formula & space group & case & method & remark & result & expt. \\
\hline
shorted FeCAP made of (001)-oriented Pca21 ZrO$_{2}$ and (0001)-oriented, molybdenum-terminated MoN electrodes & - & 8 cation planes thick, NiAs-type MoN strained to fit the film, abrupt single-domain model, polarization counted from cubic fluorite & RPBE on r2SCAN+rVV10 geometries & the same calculation in r2SCAN+rVV10 missed its lab check; the electrode is strained by up to 7.6%; includes any change in the interface's bonding & change in electron barrier height on polarisation reversal (pointing away from the electrode minus towards it) -0.68 eV & - \\
a shorted capacitor of polar (Pca21) ZrO2 (001) between Ta-ended TaN(111) electrodes & - & 8 cation planes thick, rock-salt TaN strained to fit the film, abrupt single-domain model, polarization counted from cubic fluorite, planes counted from the interface that the polarization points away from & r2SCAN+rVV10 & not checked against measurements; an electrode reconstructed & average Bader charge of the cations in cation plane 7 2.67 e; average Bader charge of the cations in cation plane 8 2.14 e & - \\
Al$_{0.75}$Sc$_{0.25}$N (wurtzite), Y content 8.33% of cation sites & - & (0001) film at +1% biaxial strain, one quasi-random Al32Sc12Y4N48 cell, single domain & DFT-PBEsol & not checked against measurements & second-order elastic constant C11 271 GPa; second-order elastic constant C12 140 GPa; second-order elastic constant C13 126 GPa; second-order elastic constant C33 182 GPa; second-order elastic constant C44 97 GPa & - \\
B at the Σ3 (111)[1-10] symmetric tilt grain boundary (coherent twin) in fcc Cu & - & 1.51 solute atoms per nm² & RPBE & the same calculation in r2SCAN missed its lab check; the solute's site lies off the boundary plane & segregation energy at the most favorable segregation site, referenced to the lowest-energy bulk Cu site (negative means segregation is favorable) 0.01 eV & - \\
α-quartz SiO$_{2}$ & P3$_{2}$21, no. 154 & C-for-Si substitution, charge -1, spin 1/2, about C1 symmetry, nucleus: O with 1 C at 1.36 Å and 1 Si at 1.63 Å, 1.36 Å from the atom with the most spin, the higher in isotropic coupling's size of 2 such & PBEsol on HSE06 geometries & this charge is never the stable one & isotropic hyperfine parameter a for ¹⁷O -3.82 MHz; A$_{dip}$(¹⁷O) (A∥ = A$_{iso}$ + 2A_dip) -16.5 MHz; eQV_zz/h at the ¹⁷O nucleus -8.67 MHz; atomic spin population (Voronoi partitioning) 0.093 electrons & - \\
β-LiAl & Fd-3m & - & DFT-PBEsol & - & a-axis lattice constant 6.3186 Å & a = 6.37 Å (δ, cubic) \\
surface-bound CH$_{3}$Br on (001)-oriented, Mo/N-terminated beta-phase Mo$_{2}$N & - & - & r2SCAN+rVV10//rev-vdW-DF2 & the same calculation in rev-vdW-DF2 missed its lab check & adsorption energy E$_{ads}$ (negative = bound) -0.94 eV; energy of formation from CH$_{4}$(g), HBr(g) and H$_{2}$(g) -0.09 eV & - \\
single Mo atom adsorbed on Ru(0001) at a biaxial strain of −3% & - & - & r2SCAN+rVV10 & - & minimum adatom–Ru distance in the ground-state adsorption geometry 2.33 Å; adatom height at the lowest-energy site, relative to the outermost atom of the clean surface 1.80 Å; Bader charge at the lowest-energy site 0.53 e; adatom local spin magnetic moment, magnitude, by Hirshfeld analysis at the energetically most favourable site 0.00 μ_B; energy cost of moving from the fcc to the hcp hollow -0.456 eV & - \\
single K atom on freestanding pristine monolayer PtSe$_{2}$ in the 1T phase & - & - & HSE06+rVV10 on r2SCAN+rVV10 geometries & the same calculation in r2SCAN+rVV10 missed its lab check; may not be converged & saddle-point energy for passing through, measured from the free-atom limit 2.96 eV & - \\
Nb3Au2 & I4/mmm & r2SCAN structure & r2SCAN+SOC & - & areal ballistic conductance for transport normal to the (001) plane 0.450 ×10¹⁵ S/m²; areal ballistic conductance for transport normal to the (100) plane 0.657 ×10¹⁵ S/m²; areal ballistic conductance for transport normal to the (110) plane 0.651 ×10¹⁵ S/m²; areal ballistic conductance for transport normal to the (101) plane 0.650 ×10¹⁵ S/m²; areal ballistic conductance for transport normal to the (111) plane 0.649 ×10¹⁵ S/m² & - \\
the gas-phase dissociative electron attachment e⁻ + InS → In + S⁻ & - & - & CCSD(T)//ωB97X-D3(BJ) & not checked against measurements & thermodynamic threshold energy at 0 K 0.96 eV & - \\
filled skutterudite Os$_{4}$LaAs$_{12}$ & - & r2SCAN structure & LAK + Boltzmann transport with a constant relaxation time & the same calculation in r2SCAN missed its lab check on Hall coefficients for a constant mean free path & ordinary Hall coefficient R$_{0}$ in the weak-field limit at 295 K (negative for electron-like carriers) 16.1 ×10⁻¹⁰ m³/C & - \\
TaB2 & P6/mmm & H trapped at a vacancy of Ta, H next to 1 B, including the vacancy's formation, H taken from H2 gas, removed Ta referred to the pure element & RPBE on rescaled r2SCAN geometries & not checked against measurements; the real crystal is probably full of vacancies, unlike this ideal one & solution energy E$_{sol}$ excluding zero-point energy 1.71 eV; impurity solution energy after r2SCAN zero-point correction 1.77 eV & - \\
amorphous InGaZnO$_{4}$ & - & O atom (neighbours Zn at 1.95 Å (which has 4 O), Zn at 1.98 Å (3 O), In at 2.08 Å (5 O), Zn at 2.23 Å (5 O); 2.74 Å from the defect) at an O vacancy holding one H (charge -1; as H on metal; the missing O was bonded to 2 In, 1 Ga and 1 Zn; nearest metals In at 1.6 Å, In at 2.0 Å, Zn at 2.2 Å, Ga at 3.3 Å and Ga at 3.4 Å) & LAK on r2SCAN geometries & such values missed their lab check; a learned potential made the glass; metals trap two of the electrons, and in HSE06 such forms are almost never as stable as charge +1 & ¹⁷O quadrupolar coupling constant C_Q 2.17 MHz; asymmetry parameter η of the electric field gradient tensor 0.53 & - \\
gaseous TiClI⁻ & - & quartet, anion of: chloroiodotitanium & ωB97X-D3(BJ) & a ground state's spin is unsure & energy of zero-point vibrations 0.036 eV & - \\
reaction Rh(acac)(CO)2(g) + 3 N2O(g) → Rh(s) + 7 CO(g) + 7/2 H2(g) + 3 N2(g) & - & acac: acetylacetonate & rev-vdW-DF2 & this method missed its lab check, putting depositions too far uphill & ΔE$_{el}$ for the reaction 1.42 eV; Gibbs free energy change at 200 °C for gaseous reactants and products each at 1 bar -6.34 eV; Gibbs free energy change at 300 °C for gaseous reactants and products each at 1 bar -7.70 eV; Gibbs free energy change at 400 °C for gaseous reactants and products each at 1 bar -9.07 eV & - \\
initially bare Ir(111), after adsorbing 7.9 F per nm² & - & reaction F(g) → F(surface), 0.76 nm² cell & rev-vdW-DF2//r2SCAN+rVV10 & r2SCAN+rVV10 missed its lab check & ΔE$_{r}$ averaged over coverage from 0 to this value -3.59 eV & - \\
amorphous WO3 with 4.1 OH per nm² (a model of tungsten's native oxide) & - & reaction MoO2(acac)2 → MoO2(acac)* + acac* (MoO2(acac)2 = bis(acetylacetonato)dioxomolybdenum), 1.46 nm² cell, gas at 10 Pa & transition-state theory on r2SCAN+rVV10 & this method missed its lab check on sticking probabilities; from a constrained structure, not a true saddle; one patch of a glass that a learned potential made; with estimated vibrations & activation energy of the reaction from the adsorbed state, from the local Arrhenius slope at 250 °C 1.71 eV; log10 of the pre-exponential factor for the reaction from the adsorbed state in s⁻¹ at 250 °C 11.1; log10(k/s⁻¹) from the adsorbed state at 250 °C -5.4; log10 of the rate constant of the reverse reaction in s⁻¹ at 250 °C -8.7; log10 of the reaction probability at 250 °C -11.3 & - \\
N on O's site in amorphous In-Ga-Zn oxide (In:Ga:Zn = 1:2:1) & - & at an O site originally bonded to Ga at 1.84 Å, Ga at 1.93 Å, In at 2.10 Å, Zn at 2.30 Å & DFT-HSE06 & a learned potential made the glass; not checked against measurements, and a related check on crystals missed; one site in one model & energy of the oxygen vacancy filling reaction with half a molecule of N$_{2}$ (defect charge 0 unfilled and -1 filled, Fermi level at the conduction band minimum, negative if favoured) -0.13 eV; energy of the oxygen vacancy filling reaction with half a molecule of N$_{2}$ (defect charge +2 unfilled and -1 filled, Fermi level at the conduction band minimum, negative if favoured) -0.86 eV & - \\
the aqueous cleavage of the Si-H bond of Si(OH)F2-H by HF2⁻ & - & 3 further explicit waters, etchant at 1 mol/L, associative path & ωB97M-V/C-PCM//B3LYP-D4 & this method missed its lab check & effective activation Gibbs energy at 25 °C (maximum rise above the lowest preceding minimum, reactants and off-path minima included) 57.4 kJ mol⁻¹; decadic logarithm of the Eyring–Polanyi rate per bond in s⁻¹ at 25 °C with etchant at 1 mol dm⁻³ 2.7 & - \\
gaseous SeH(NMe2) & - & name: (dimethylamido)hydridoselenium & B2GP-PLYP-D3(BJ)//ωB97X-D3(BJ) & not checked against measurements & vertical ionization energy 8.97 eV; IP_ad 7.65 eV; adiabatic electron affinity (anion is a weakly bound complex of fragments) 0.40 eV; anion VDE (anion is a weakly bound complex of fragments) 2.45 eV & - \\
wurtzite-phase Al$_{0.67}$Sc$_{0.33}$N(0001) layer between two platinum (111) contacts held at the same potential & - & 12 cation planes thick, ordered alloy with zigzag chains of the rarer cation, fcc Pt strained to fit the film, abrupt single-domain model & TASK on r2SCAN+rVV10 geometries & not checked against measurements & internal electric field along the film normal (positive along the polarization) 1.3 MV/cm & - \\
wurtzite AlN & P6$_{3}$mc, no. 186 & As-for-Al substitution, charge -1, spin 1/2, about Cs symmetry, nucleus: Al with 4 N at 1.88 to 1.90 Å, 5.07 Å from the atom with the most spin, mean of 2 alike & r2SCAN on HSE06 geometries & this charge is never the stable one; the isotropic part lacks core polarization & ²⁷Al Fermi contact coupling A$_{iso}$ 11.4 MHz; ²⁷Al anisotropic hyperfine constant b (A∥ = a + 2b) 0.84 MHz & - \\
Ta$_{2}$C & P$\bar{3}$m1, no. 164 & Si interstitial migration & optB86b-vdW on r2SCAN geometries & not checked against measurements & activation energy for migration in the [001] direction 3.53 eV; upper bound on the migration barrier for three-dimensional diffusion 3.54 eV; formation energy of the highest transition state for Si migration, referenced to bulk Si 7.11 eV; ΔE (true interstitial − most stable form, on a host atom's site) 0.23 eV; activation energy for migration as a true interstitial, with no stop on a host atom's site 3.32 eV & - \\